Computed values

monoclinic ordered In<sub>0.375</sub>Ga<sub>0.625</sub>Se [No. 8]
functional: PBE+D3(BJ)
hole effective mass (harmonic mean over directions): 0.167 mₑ

BaSi [Cmcm], (001) surface, 8.3 Å film
functional: PBE
density of states N(E) averaged over approximately E<sub>F</sub> ± 0.2 eV: 0.939 states/eV per atom

rhombohedral InYTeSe [No. 160], (11-20) surface, t<sub>film</sub> = 6.3 Å
functional: PBEsol
⟨d<sub>NN</sub>⟩: 2.834 angstrom
film thickness (nucleus to nucleus): 5.206 angstrom
shortest interatomic contact: 2.725 angstrom

tetragonal Al<sub>2</sub>CuCo [No. 123]
functional: PBE
density of states N(E) averaged over approximately E<sub>F</sub> ± 0.2 eV: 0.362 states/eV per atom
average band velocity magnitude at E<sub>F</sub>: 5.829 10⁵ m/s
spin polarization ratio near the Fermi energy: 3.75 %
G<sub>VRH</sub>: 71.55 GPa
E<sub>Hill</sub>: 183.8 GPa
elastic modulus C<sub>11</sub>: 209.7 GPa

RhCo, (001) film, about 8 Å thick ({10-11} on the underlying hexagonal axes), with Ru for the outermost Co
functional: LDA
calculated electronic band gap: 0.00 eV

rhombohedral ordered In<sub>0.8</sub>Ga<sub>0.2</sub>P [No. 160], (11-20) surface, t<sub>film</sub> = 6.2 Å
functional: PBE
surface formation energy: 0.62 J m-2

orthorhombic TaLaO<sub>4</sub>, neutral O-site vacancy (V<sub>O</sub>) (site 2 of 4), 24-atom supercell, elemental reference states
functional: PBE
remark: doubtful: it includes the strain energy of another functional's geometry
formation enthalpy: 6.19 eV

VF<sub>4</sub>, O incorporated on the F sublattice (O<sub>F</sub>) (1-fold site) in a sheet, with 6.25% oxygen
functional: PBE+U
remark: doubtful
electron affinity (EA): 6.75 eV

trigonal Ge<sub>2</sub>Si [No. 156], Sb incorporated on the Ge sublattice (Sb<sub>Ge</sub>) (site 3 of 8), with 4.17% antimony
functional: r²SCAN
cell length a: 3.961 angstrom
c-axis lattice parameter: 19.57 angstrom
mean distance between the dopant and its 4 nearest neighbours: 2.594 angstrom
atomic volume change ΔΩ/Ω<sub>0</sub>: 1.736 %

tetragonal CoF<sub>2</sub> [No. 136], (100) surface, t<sub>film</sub> = 4.6 Å
functional: PBEsol
maximum atom-resolved spin moment: 2.476 μB

hexagonal ordered In<sub>0.5</sub>Ga<sub>0.5</sub>Se [No. 187]
functional: PBE+D3(BJ)
calculated widest gap in the density of states around E<sub>F</sub>: 0.497 eV
calculated energy gap between occupied and unoccupied states: 0.497 eV

rock-salt TiN [Fm-3m], (001) surface, 6.3 Å film
functional: PBEsol
vacuum work function: 2.90 eV
observed: TiN (Fm-3m): work function 3.74 eV